Calculated properties

Formula	Space group	Method	Result
Sr$_3$Fe$_2$RuO$_9$	P$\bar{3}$m1, #164	r2SCAN+U	electrons per atom (filled shells, Fe 3d) 5.6; band centre from the Fermi level (filled shells, Fe 3d) -6.37 eV; electrons per atom (filled shells, Ru 4d) 5.5; band centre from the Fermi level (filled shells, Ru 4d) -4.76 eV; electrons per atom (filled shells, O 2p) 5.1; band centre from the Fermi level (filled shells, O 2p) -3.13 eV
Pt(NH3)2(OH)Cl·H2O	P21/c	r2SCAN+rVV10 shifted to the HSE06 gap	onset of direct absorption at 1 per μm 5.19 eV; computed onset above band gap 0.55 eV; onset of direct absorption at 10 per μm 6.78 eV; direct absorption at 589 nm 0.00 per μm; efficiency of an ideal solar cell 0.5 μm thick by direct absorption 0.0 %
Tl2SrPuS4	P2/m	r2SCAN+rVV10	mean Bader basin volume (Tl) 30.7 Å³; mean Bader basin volume (Sr) 18.4 Å³; mean Bader basin volume (Pu) 19.3 Å³; mean Bader basin volume (S) 30.0 Å³
HfTa$_3$Ga$_2$	Fmm2, #42	r²SCAN	formation energy -0.36 eV/atom
Ti4PdPt	P4/mmm	r²SCAN	mean Bader charge (Ti) 0.88 e; mean Bader charge (Pd) -1.49 e; mean Bader charge (Pt) -1.77 e
GdO(OH)	P2$_1$/m, #11	r²SCAN	energy above hull 0.0 meV/atom; cohesive energy 5.79 eV/atom; density 6.81 g/cm³
Mg3Ti3In2	Pm	r²SCAN	mean Bader charge (Mg) 1.44 e; mean Bader charge (Ti) 0.07 e; mean Bader charge (In) -2.26 e
Sr3In11	Immm	r²SCAN	resistivity times mean free path along worst axis 24.6 ×10⁻¹⁶ Ω m²
NaH$_2$AsO$_4$·H$_2$O	P2$_1$2$_1$2$_1$, #19	r²SCAN	formation energy -1.33 eV/atom
CsKPbSe$_2$	C2/m, #12	r2SCAN+rVV10	energy above hull 89 meV/atom; cohesive energy 3.05 eV/atom; density 4.57 g/cm³; formation energy with spin-orbit coupling -0.990 eV/atom
La$_4$NiSn$_8$	Pmm2, #25	r²SCAN	states at the Fermi level 0.37 per eV per atom
Ba4MgRh2Cu	P-6m2	r2SCAN+rVV10	mean Bader basin volume (Ba) 47.2 Å³; mean Bader basin volume (Mg) 12.1 Å³; mean Bader basin volume (Rh) 36.2 Å³; mean Bader basin volume (Cu) 20.8 Å³
Ti$_2$Pd$_3$	C2/m, #12	r²SCAN	site moments (Ti) 0.48 μB
Na$_3$Y$_2$NpSe$_6$	C2/m, #12	r2SCAN+rVV10	sizes of spin moments (with spin-orbit coupling, Np) 3.56 μB
KFe$_2$S$_2$	I4/mmm, #139	r²SCAN	distance to the next valence band of its spin 0.68 eV
Tl2InSbBr6	R3	r2SCAN+rVV10	formation energy -0.77 eV/atom
InTi$_2$Br$_8$	C2/m, #12	r2SCAN+U+rVV10	electron effective mass 2.90 m_e
Sc$_3$SiN$_2$	P6$_3$/mmc, #194	r²SCAN	colour CIELAB (L*) 74; colour CIELAB (a*) 0.00; colour CIELAB (b*) 4; colour CIELAB (C*) 4
Mg$_2$PdSn	Pmmn, #59	r²SCAN	volume 18.7 Å³/atom
K4NaNp3O8	R-3m	r2SCAN+U	electrons per atom (filled shells, K 3p) 5.9; band centre from the Fermi level (filled shells, K 3p) -15.60 eV; electrons per atom (filled shells, Np 6d) 1.4; band centre from the Fermi level (filled shells, Np 6d) -5.10 eV; electrons per atom (filled shells, Np 5f) 3.9; band centre from the Fermi level (filled shells, Np 5f) -2.01 eV
MnRh4In3	P4/mmm	r²SCAN	permittivity at 633 nm (ε1) 0.87; permittivity at 633 nm (ε2) 20
TiSbTe4	C2/m	r2SCAN+rVV10	interband ε2 (3 eV) 17; interband ε2 (5 eV) 5.4
hocartite (Ag$_2$FeSnS$_4$)	-	r²SCAN	elastic constant (C11) 72.9 GPa; elastic constant (C12) 56.2 GPa; elastic constant (C13) 52.9 GPa; elastic constant (C33) 80.4 GPa; elastic constant (C44) 21.3 GPa; elastic constant (C66) 30.6 GPa
CsRbPdCl$_4$	Pmmm, #47	r2SCAN+rVV10	electron effective mass 1.50 m_e